Computed values

Calculations on gold-site silver (Ag$_{\mathrm{Au}}$) (next to 6 Al and 4 Au) in Au$_3$Al$_2$ [Pnma, No. 62] (1-in-24 replacement) with HSE06 hybrid DFT yield a substitution energy E$_{sub}$ of 0.75 eV.
Calculations on gallium-site cadmium (Cd$_{\mathrm{Ga}}$) in Ta$_4$ZnGaC$_2$ [P-6m2, No. 187] (1-in-4 replacement) with r2SCAN+rVV10 yield a substitution energy E$_{sub}$ of 0.93 eV.
Calculations on Co substituting for Pt in YbPt3 [Pm-3m] (1 in 24) with DFT (PBEsol) (remark: doubtful: the reference from which the result counts may be unsound) yield a substitution energy E$_{sub}$ of 0.89 eV.
Calculations on magnesium-site tin (Sn$_{\mathrm{Mg}}$) (next to 2 Ag, 1 Au, 5 La and 4 Mg) in Mg$_4$La$_2$AuAg [Amm2, No. 38] (1-in-16 replacement) with r2SCAN+SOC (remark: doubtful: it includes the strain energy of another functional's geometry) yield a substitution energy E$_{sub}$ of -0.65 eV.
Calculations on Pb substituting for In (6-fold site) in Pt2In3 [P-3m1] (1 in 18) with BLYP (remark: doubtful: it includes the strain energy of another functional's geometry) yield a substitution energy E$_{sub}$ of 0.77 eV.
Calculations on iron-site zinc (Zn$_{\mathrm{Fe}}$) in FeIr$_4$ [C2/m, No. 12] (1-in-6 replacement) with DFT (PBEsol) yield a substitution energy E$_{sub}$ of 0.13 eV.
With BEEF-vdW, we obtain for Be substituting for In in AgInSe2 [R-3m] (1 in 7) (remark: doubtful: it includes the strain energy of another functional's geometry) a substitution energy E$_{sub}$ of 0.62 eV.
With DFT-LDA, we obtain for cadmium-site gallium (Ga$_{\mathrm{Cd}}$) in KCdCl$_3$ [Imma, No. 74] (1-in-6 replacement) (remark: doubtful: it includes the strain energy of another functional's geometry) a substitution energy E$_{sub}$ of 0.74 eV.
With PET-OMat-S (machine-learned potential), we obtain for chromium-site zinc (Zn$_{\mathrm{Cr}}$) (4-fold site) in CuCr$_5$Se$_8$ [I-4m2, No. 119] (1-in-10 replacement) a substitution energy E$_{sub}$ of -1.04 eV.
Calculations on Cl substituting for O (site 3 of 4) in Cu4In3GaO8 [P2/m] (1 in 16) with SevenNet-l3i5 (machine-learned potential) yield a substitution energy E$_{sub}$ of 2.38 eV.
With rVV10, we obtain for selenium-site chlorine (Cl$_{\mathrm{Se}}$) (6-fold site) in Sb$_2$SeTe$_2$ [P-1, No. 2] (1-in-6 replacement) a substitution energy E$_{sub}$ of -0.56 eV.
Calculations on mercury-site gallium (Ga$_{\mathrm{Hg}}$) in Cd$_2$Hg$_2$ZnS$_5$ [F222, No. 22] (1-in-6 replacement) with DFT-LDA (remark: doubtful: it includes the strain energy of another functional's geometry) yield a substitution energy E$_{sub}$ of -0.40 eV.
Calculations on selenium-site sulfur (S$_{\mathrm{Se}}$) (next to 4 Cr) in MgCr$_5$Se$_8$ [I-4m2, No. 119] (1-in-16 replacement) with DFT (PBEsol) yield a substitution energy E$_{sub}$ of -0.30 eV.
Calculations on chromium-site iron (Fe$_{\mathrm{Cr}}$) in TiCr [P6$_3$/mmc, No. 194] (1-in-18 replacement) with r2SCAN meta-GGA yield a substitution energy E$_{sub}$ of -0.69 eV.
With DFT (PBEsol), we obtain for silicon-site tin (Sn$_{\mathrm{Si}}$) (5-fold site) in SrPdSi$_3$ [I4mm, No. 107] (1-in-27 replacement) a substitution energy E$_{sub}$ of 0.35 eV.
Calculations on tantalum-site tungsten (W$_{\mathrm{Ta}}$) in SbTaO$_4$ [Pnna, No. 52] (1-in-8 replacement) with r2SCAN+rVV10 (remark: doubtful: it includes the strain energy of another functional's geometry) yield a substitution energy E$_{sub}$ of 3.63 eV.